Calculated properties

According to DFT-PBEsol, W at the (11-21)[1-100] symmetric tilt boundary in hexagonal close-packed Ru (1.19 solute atoms per nm²) (remark: the same calculation in r2SCAN missed its lab check) has a segregation energy from its most stable site in bulk Ru (negative if bound) (most stable site) of -0.17 eV.